Simulation summary

We ran r²SCAN+U+rVV10 on MnTiBr5 [C2/m] and found that its V/N is 28.2 Å^3/atom.
When LiVMoO4 [Imma] is calculated with DFT (r2SCAN), the V/N is 10.5 Å^3/atom.